Simulation summary

Ru(cyclo[CH2CHCHCHCHCH]) adsorbate on O-covered Ru(10-15) at 13.3 O atoms per nm², 1.35 nm² cell / optB88-vdW//rev-vdW-DF2 (remark: the same calculation in rev-vdW-DF2 missed its lab check on clean surfaces; the search may have missed a lower arrangement of the layer) / formation energy with Ru(s), CH4(g) and H2(g) as reference states 5.68 eV
amorphous Ga-Zn mixed oxide with a molar Ga-to-Zn ratio of 1:1, O atom (bonded to 3 Ga; 2.94 Å from the defect) at interstitial H (charge -1; as a hydroxyl; nearest metals Zn at 2.2 Å, Zn at 2.4 Å, Ga at 2.5 Å, Ga at 3.0 Å and Ga at 3.0 Å) / HSE06 on r2SCAN geometries (remark: such values missed their lab check; a learned potential made the glass; metals trap two of the electrons; includes a lasting rearrangement of the glass) / oxygen-17 quadrupolar coupling C_Q 6.27 MHz
4H-SiC in P63mc, Cl on C's site next to vanadium (V, which isn't a vacancy) on Si's site, 4H polytype, charge +2, spin 1, on the quasi-cubic site of C and the quasi-cubic site of Si, about C3v symmetry, nucleus: Si with 4 C at 1.84 to 1.91 Å, 3.17 Å from the atom with the most spin, mean of 6 alike / HSE06 (remark: the isotropic part lacks core polarization) / smallest-magnitude principal value of the ²⁹Si hyperfine tensor -4.47 MHz / ²⁹Si hyperfine parameter A_2 (principal values ordered by magnitude) -4.96 MHz / silicon-29 hyperfine interaction along the principal axis of strongest coupling -6.22 MHz
cubic metallic silver in Fm-3m, substrate-free layer, 0.71 nm thick, parallel to the (111) plane, 3 atomic layers, with 6.9 O atoms/nm² adsorbed in an ordered layer on the top face, 300 K, current along [10-1] / r²SCAN (remark: not checked against measurements; magnetic here, unlike the bulk, perhaps spuriously) / ballistic-limit G/W 4.64 G₀/nm / specific ballistic conductance G_b/A 0.505 ×10¹⁵ S/m² / ballistic conductance per unit area relative to bulk 0.557 / conductivity relative to bulk at the same constant relaxation time 0.320 / majority-spin fraction of the ballistic conductance 54 % / G_bal/G_bal,clean along the same crystal direction 0.528
monoclinic HfO2 in P21/c, C on O's site next to Sr on Hf's site, charge +2, on the O site with 3 Hf at 2.04 to 2.14 Å / r²SCAN (remark: such values missed their lab check) / initial-state ΔBE(O 1s) vs. defect-free crystal (single atom at r = 4.6 Å from defect center) 0.75 eV / initial-state ΔBE(O 1s) vs. defect-free crystal (single atom at r = 5.8 Å from defect center) 0.82 eV
(101)-oriented alpha-cristobalite SiO2 with a silanol number of 4.9 OH/nm2 (all single silanols), reaction O-Si(SiCl3)Cl2* + iPrOH → O-Si(SiCl3)Cl(OiPr)* + HCl (co-reactant's ligand exchange; following O-H* + Si2Cl6 → O-Si(SiCl3)Cl2* + HCl; the grafted Si is bonded to one O of the surface; SiCl3 = trichlorosilyl), 1.63 nm² cell / HSE06-D3(BJ)//r2SCAN+rVV10 with a ωB97M-V cluster correction (remark: not checked against measurements) / reactant adsorption energy (negative if bound) -0.89 eV / reaction energy from separated reactants to separated products -0.35 eV / relative energy of the adsorbed product state before desorption (separated reactants = 0) -0.81 eV / gaseous product desorption energy 0.46 eV
alpha-Al2O3 in R-3c, Zn on Al's site next to interstitial H, charge -1, spin 1/2, about C3 symmetry, nucleus: Al with 6 O at 1.86 to 1.98 Å, 2.79 Å from the atom with the most spin, mean of 6 alike / r2SCAN on HSE06 geometries (remark: this charge is never the stable one) / ²⁷Al C_Q -3.75 MHz / N↑ − N↓ in the atom's Voronoi cell -0.001 electrons
Al self-adatom on Al(111) with 25 at.% Pb in the outermost layer / r2SCAN+rVV10 (remark: not checked against measurements; the adatom is metastable, as it's lower once it enters or rearranges the surface; the added element's arrangement is assumed) / barrier for replacement of a surface-layer atom by the adatom (exchange process) 0.556 eV
Cl-covered Au(111) at a coverage of 3.4 Cl atoms/nm², starting from the clean surface, removal of one surface atom as AuCl3(g), 0.87 nm² cell / rev-vdW-DF2//r2SCAN+rVV10 (remark: not checked against measurements; an upper bound) / E_rem, lowest value among the sites found, any ligands sourced from the surface 4.01 eV
perovskite KNbO3, (110) film at -2% biaxial strain, space group Amm2, pseudocubic axes a ≤ b / LDA (remark: not checked against measurements) / average polar displacement of Nb along a 0.106 Å / mean Nb polar displacement ⟨u_b⟩ 0.106 Å / mean polar off-centring of niobium along the c axis 0.000 Å
amorphous indium gallium zinc oxide with an atomic ratio of In:Ga:Zn = 1:4:1, Ga atom (bonded to 4 O at 1.82 to 1.88 Å) (the lower in coupling of 2 such), defect-free, quenched sample 7 / r2SCAN with semicore states (remark: such values missed their lab check; a learned potential made the glass; the sign means little, as η is near 1) / ⁷¹Ga NMR quadrupolar coupling parameter C_Q 15.8 MHz
bare hexagonal La2O3(0001), ordered monolayer of C6H6O (R-OH → RO* + H*, R = phenyl, H* on a surface anion), 2.99 molecules per nm², 2 per cell / rev-vdW-DF2 (remark: this kind of calculation missed its lab check; such tilts were far too large; includes a rearrangement of the surface) / average tilt of the tails away from the perpendicular to the surface 35.5 °